Computed values

HF2⁻-induced splitting of WO2(OH)-OWO2OH (WO3 model cluster) at its W–O bond under aqueous conditions, with 3 extra explicit water molecules and 1 M etchant, route where the new group first attaches to the metal
functional: PBE0-D3(BJ)/SMD//B3LYP-D4
remark: this method missed its lab check; the change with temperature is unreliable; rough, as its top isn't a saddle; the metal has fewer neighbors than in many solids, so may react far more easily than its film; the metal may hold too few waters; ωB97M-V's barriers on metals are below measured ones; forms with a further bridge, which can be much lower, were left out
log10(k_Eyring/s⁻¹) per bond at 80 °C with 1 mol/L etchant: 7.5

the aqueous cleavage of the Si-Si bond of Si(SiH3)2(OH)-SiH3 (a cluster model of silicon) by HF, 2 further explicit waters, etchant at 1 mol/L, associative path
functional: ωB97M-V/C-PCM//B3LYP-D4
remark: this method missed its lab check; the change with temperature is unreliable
log10(k_Eyring/s⁻¹) per bond at 80 °C with 1 mol/L etchant: -6.5

the aqueous cleavage of the Si-Si bond of Si(SiH3)2(OH)-SiH3 (a cluster model of silicon) by HF with acetic acid, 3 further explicit waters, etchant at 1 mol/L, its parts already together, associative path
functional: PBE0-D3(BJ)/SMD//B3LYP-D4
remark: this method missed its lab check; the change with temperature is unreliable
log10 of the reaction rate per bond in 1/s from the Eyring equation at 80 °C with the preassociated etchant complex at 1 M: -2.4

OH⁻-induced splitting of Al(OH)2(H2O)-NHAl(OH)2(H2O) (AlN model cluster) at its Al–N bond under aqueous conditions, hydrolytic pathway, 1 M etchant, 3 added explicit waters
functional: DLPNO-CCSD(T)/CBS//B3LYP-D4 plus ωB97M-V/SMD solvation
remark: this method missed its lab check; the change with temperature is unreliable; the metal has fewer neighbors than in many solids, so may react far more easily than its film; the metal may hold too few waters; ωB97M-V's barriers on metals are below measured ones; forms with a further bridge, which can be much lower, were left out
log10(k_Eyring/s⁻¹) per bond at 80 °C with 1 mol/L etchant: 4.8

Si–N bond scission in Si(OH)3-N(CH3)2, a molecular model of SiCN, via acidic hydrolysis with H3O⁺ in water, 3 additional explicit H₂O, etchant at 1 mol L⁻¹, associative reaction path
functional: r2SCAN-D4/SMD//B3LYP-D4
remark: this method missed its lab check; the change with temperature is unreliable; ωB97M-V's Si-N barriers are far below those from measured etch rates
log10(k_Eyring/s⁻¹) per bond at 80 °C with 1 mol/L etchant: 9.1
log10(k_Eyring/s⁻¹) per bond at 160 °C with 1 mol/L etchant: 9.9

aqueous oxidation of the Si-P bond of SiH2(OH)-PH2 (a cluster model of phosphorus-doped silicon) by HO2⁻, 3 additional explicit water molecules, 1 M etchant, stepwise oxidation
functional: LC-ωPBE-D3(BJ)/SMD//B3LYP-D4
remark: this method missed its lab check; the change with temperature is unreliable
log10(k_Eyring/s⁻¹) per bond at 80 °C with 1 mol/L etchant: 1.7

the aqueous cleavage of the In-N bond of In(OH)2(H2O)-NHIn(OH)2(H2O) (a cluster model of InN) by F⁻, 3 further explicit waters, etchant at 1 mol/L, a path on which the metal first binds the new group
functional: r2SCAN-D4/SMD//B3LYP-D4
remark: this method missed its lab check; the change with temperature is unreliable; the metal has fewer neighbors than in many solids, so may react far more easily than its film; the metal may hold too few waters; ωB97M-V's barriers on metals are below measured ones; forms with a further bridge, which can be much lower, were left out
log10(k_Eyring/s⁻¹) per bond at 80 °C with 1 mol/L etchant: 2.4

aqueous Si(OSiH3)(OH)2-OSiH3 + HF reaction (Si–O cleavage, SiO2 cluster model), 6 additional explicit H₂O, etchant at 1 mol L⁻¹, associative reaction path
functional: ωB97M-V/C-PCM//B3LYP-D4
remark: this method missed its lab check; the change with temperature is unreliable
log10(k_Eyring/s⁻¹) per bond at 80 °C with 1 mol/L etchant: 0.9

aqueous-phase hydrolytic cleavage of the Si–Cl bond of SiCl(OH)2-Cl with H3O⁺ as the acid, 3 additional explicit H₂O, etchant at 1 mol L⁻¹, associative reaction path
functional: ωB97M-V/C-PCM//B3LYP-D4
remark: this method missed its lab check; the change with temperature is unreliable; probably too high, as the hydronium must stay beside the bond
log10(k_Eyring/s⁻¹) per bond at 80 °C with 1 mol/L etchant: 0.5
log10(k_Eyring/s⁻¹) per bond at 160 °C with 1 mol/L etchant: 0.8

wet-etch reaction in which aqueous HF2⁻ breaks the Ge-Ge bond of germanium modeled as a GeH(GeH3)F-GeH3 cluster, 3 additional explicit H₂O, etchant at 1 mol L⁻¹, associative reaction path
functional: ωB97M-V/C-PCM//B3LYP-D4
remark: this method missed its lab check; the change with temperature is unreliable; ωB97M-V's barriers for Ge and SiGe are far above those from measured etch rates
log10(k_Eyring/s⁻¹) per bond at 80 °C with 1 mol/L etchant: -10.5

the aqueous cleavage of the Si-Si bond of Si(OH)3-SiH3 (a cluster model of silicon) by HF with HCl, 3 further explicit waters, etchant at 1 mol/L, its parts already together, associative path
functional: LC-ωPBE-D3(BJ)/SMD//B3LYP-D4
remark: this method missed its lab check; the change with temperature is unreliable
log10 of the reaction rate per bond in 1/s from the Eyring equation at 80 °C with the preassociated etchant complex at 1 M: -5.6

aqueous oxidation of the Ge-Ge bond of Ge(GeH3)(SiH3)(OH)-GeH3 (a cluster model of SiGe) by HO2⁻, oxidation by a one-step mechanism, 1 mol dm⁻³ etchant, 3 explicit water molecules added
functional: PBE0-D3(BJ)/SMD//B3LYP-D4
remark: this method missed its lab check; the change with temperature is unreliable; ωB97M-V's barriers for Ge and SiGe are far above those from measured etch rates
log10(k_Eyring/s⁻¹) per bond at 80 °C with 1 mol/L etchant: 0.9

Ge–Ge bond scission in GeH(GeH3)(SiH3)-GeH3 (SiGe cluster model) by aqueous F⁻, direct reaction in 1 M etchant without forming an adduct, 3 extra explicit solvent waters
functional: PBE0-D3(BJ)/SMD//B3LYP-D4
remark: this method missed its lab check; the change with temperature is unreliable; ωB97M-V's barriers for Ge and SiGe are far above those from measured etch rates
log10(k_Eyring/s⁻¹) per bond at 80 °C with 1 mol/L etchant: -13.7

Ga–Sb bond oxidation in GaCl2(H2O)-SbH2 (GaSb cluster model) by aqueous Br2, 3 additional explicit water molecules, 1 M etchant, stepwise oxidation
functional: ωB97M-V/C-PCM//B3LYP-D4
remark: this method missed its lab check; the change with temperature is unreliable; rough, as its top isn't a saddle; B3LYP-D4 and ωB97M-V disagree, so the saddle may be misplaced; the metal has fewer neighbors than in many solids, so may react far more easily than its film; the metal may hold too few waters; ωB97M-V's barriers on metals are below measured ones
log10(k_Eyring/s⁻¹) per bond at 80 °C with 1 mol/L etchant: 6.1

the aqueous cleavage of the Si-O bond of Si(OH)-O at a corner of the prism Si6O9, on the edge between its two triangles, whose other corners bear H (a cluster model of SiO2) by HF with H3O⁺, 3 further explicit waters, etchant at 1 mol/L, its parts already together, associative path
functional: ωB97M-V/C-PCM//B3LYP-D4
remark: this method missed its lab check; the change with temperature is unreliable
log10 of the reaction rate per bond in 1/s from the Eyring equation at 80 °C with the preassociated etchant complex at 1 M: 0.1

aqueous oxidation of the Ge-H bond of GeH(GeH3)2-H (a cluster model of germanium) by peracetic acid with HF, +3 explicit H2O, [preassociated etchant] = 1 M, one-step oxidation
functional: ωB97M-V/C-PCM//B3LYP-D4
remark: this method missed its lab check; the change with temperature is unreliable; B3LYP-D4 and ωB97M-V disagree, so the saddle may be misplaced; probably too high, as this functional overestimates saddles with a long O-O bond; ωB97M-V's barriers for Ge and SiGe are far above those from measured etch rates
log10 of the reaction rate per bond in 1/s from the Eyring equation at 80 °C with the preassociated etchant complex at 1 M: -10.1

F⁻-induced Si–C bond scission in Si(OSiH3)(OH)2–CH3 (low-k SiCOH cluster model) in aqueous solution, 3 additional explicit H₂O, etchant at 1 mol L⁻¹, associative reaction path
functional: PBE0-D3(BJ)/SMD//B3LYP-D4
remark: this method missed its lab check; the change with temperature is unreliable
log10(k_Eyring/s⁻¹) per bond at 80 °C with 1 mol/L etchant: -12.9

wet-etch reaction in which aqueous HF2⁻ breaks the Si-Si bond of silicon modeled as a Si(OH)3-SiH3 cluster, 6 additional explicit H₂O, etchant at 1 mol L⁻¹, associative reaction path
functional: LC-ωPBE-D3(BJ)/SMD//B3LYP-D4
remark: this method missed its lab check; the change with temperature is unreliable
log10(k_Eyring/s⁻¹) per bond at 80 °C with 1 mol/L etchant: -0.6

aqueous reaction PH(O)(OCH2CH3)-OCH2CH3 + OH⁻ (P–O bond scission), 3 additional explicit H₂O, etchant at 1 mol L⁻¹, associative reaction path
functional: r2SCAN-D4/SMD//B3LYP-D4
remark: this method missed its lab check; the change with temperature is unreliable
log10(k_Eyring/s⁻¹) per bond at 80 °C with 1 mol/L etchant: 1.7

water-induced Ga–As bond scission in aqueous Ga(OH)2(H2O)-AsH2 (a molecular model of GaAs), hydrolytic cleavage in neat water with 6 additional explicit waters
functional: ωB97M-V/C-PCM//B3LYP-D4
remark: this method missed its lab check; the change with temperature is unreliable; the metal has fewer neighbors than in many solids, so may react far more easily than its film; the metal may hold too few waters; ωB97M-V's barriers on metals are below measured ones
log10 k (Eyring, per bond, k in s⁻¹, 80 °C, pure water): -1.3
log10 k (Eyring, per bond, k in s⁻¹, 160 °C, pure water): 0.4

water-induced Si–Ge bond scission in aqueous SiF3-GeH3 (a molecular model of SiGe), in neat water with 3 additional explicit waters, associative route
functional: r2SCAN-D4/SMD//B3LYP-D4
remark: this method missed its lab check; the change with temperature is unreliable; ωB97M-V's barriers for Ge and SiGe are far above those from measured etch rates
log10 k (Eyring, per bond, k in s⁻¹, 80 °C, pure water): 1.8
log10 k (Eyring, per bond, k in s⁻¹, 160 °C, pure water): 2.4

the aqueous oxidation of the Ge-Ge bond of GeH2(GeH3)-GeH3 (a cluster model of germanium) by H2O2 with F⁻, 3 further explicit waters, etchant at 1 mol/L, its parts already together, one-step oxidation
functional: LC-ωPBE-D3(BJ)/SMD//B3LYP-D4
remark: this method missed its lab check; the change with temperature is unreliable; ωB97M-V's barriers for Ge and SiGe are far above those from measured etch rates
log10 of the reaction rate per bond in 1/s from the Eyring equation at 80 °C with the preassociated etchant complex at 1 M: -18.1

aqueous oxidation of the Si-Si bond of Si(OSiH3)3-SiH3 (a cluster model of silicon under its native oxide) by HO2⁻, 3 additional explicit water molecules, 1 M etchant, stepwise oxidation
functional: r2SCAN-D4/SMD//B3LYP-D4
remark: this method missed its lab check; the change with temperature is unreliable; rough, as its top isn't a saddle
log10(k_Eyring/s⁻¹) per bond at 80 °C with 1 mol/L etchant: 6.3

HF2⁻-induced splitting of the Si–Si linkage in SiH(SiH3)2-SiH3 (a molecular model of silicon) in water with NH4⁺ present, associative reaction path, 1 M etchant as a preformed complex, 3 added explicit waters
functional: ωB97M-V/C-PCM//B3LYP-D4
remark: this method missed its lab check; the change with temperature is unreliable
log10 of the reaction rate per bond in 1/s from the Eyring equation at 80 °C with the preassociated etchant complex at 1 M: -8.1